Calculated properties

At the optB88-vdW level, In₃Ag₃Te₅Se (space group Cm, No. 8) (remark: doubtful: it includes the strain energy of another functional's geometry) shows a mixing enthalpy with respect to R3̄m AgInSe₂ and R3̄m AgInTe₂ of 5.260 meV/atom.